Calculated properties

- YTl [R-3m]: PBEsol mean density of states in a window of roughly ±0.4 eV centred on EF 0.684 states/eV per atom, GH 20.62 GPa, E_VRH 55.72 GPa, elastic stiffness c11 104.0 GPa, elastic stiffness c12 47.78 GPa, elastic stiffness c13 36.49 GPa